DFT results

Q: What does r2SCAN give for the (100) surface of NaAg3HfTe4 in P-43m?
A: The surface energy γ is 0.28 J m⁻².

Q: What does r2SCAN give for the (131) surface of Sc6SiSe5 in C2/m?
A: The surface energy γ is 0.63 J m⁻².

Q: What does r2SCAN give for the (10-10) MAX-phase Cr$_{2}$AlC surface?
A: The surface energy γ is 1.99 J m⁻².

Task: estimate the r2SCAN result for the (110) IrCuBe$_{2}$ surface in Fm-3m.
Answer: surface energy γ 2.05 J m⁻²

Task: estimate the r2SCAN result for the (100) Lu$_{3}$Mg$_{2}$GaGe$_{2}$O$_{12}$ surface in I4$_{1}$/acd (remark: may be polar).
Answer: surface energy γ 1.82 J m⁻²

Q: What does r²SCAN+rVV10 give for the (0001) Na$_{2}$LiSb surface in P6$_{3}$/mmc?
A: The surface energy γ is 0.33 J m⁻².

Q: What does r2SCAN give for the (041) Sr$_{5}$Cu$_{12}$SnSi$_{6}$Se$_{24}$ surface in C2 (remark: perhaps lowered by a distortion)?
A: The surface energy γ is 0.37 J m⁻².

Q: What does r2SCAN give for the (110) L10 CuAu surface?
A: The surface energy γ is 1.29 J m⁻².

Q: What does r²SCAN+rVV10 give for the (211) Cu$_{3}$SbTe$_{4}$ surface in I-42m?
A: The surface energy γ is 0.47 J m⁻².

Task: estimate the r²SCAN+rVV10 result for the (010) Ac$_{3}$AgS$_{2}$ surface in Cmcm.
Answer: surface energy γ 0.75 J m⁻²

Task: estimate the r2SCAN result for the (010) HfTi$_{2}$N$_{2}$ surface in Immm.
Answer: surface energy γ 1.94 J m⁻²

Task: estimate the r2SCAN result for the (113) Sc$_{2}$TaPd$_{9}$ surface in P4/mmm.
Answer: surface energy γ 1.82 J m⁻²

Q: What does r2SCAN give for the (10-11) ZrMoC$_{2}$ surface in P6$_{3}$/mmc?
A: The surface energy γ is 2.88 J m⁻².

Q: What does PBEsol give for the (10-10) Cu$_{4}$S$_{3}$ surface in P6$_{3}$/m?
A: The surface energy γ is 0.38 J m⁻².

Task: estimate the r2SCAN result for the (01-18) surface of Ca2PbZrO6 in R-3.
Answer: surface energy γ 1.02 J m⁻²

Q: What does r2SCAN give for the (101) surface of Cr2B in I4/mcm (no spin)?
A: The surface energy γ is 3.67 J m⁻².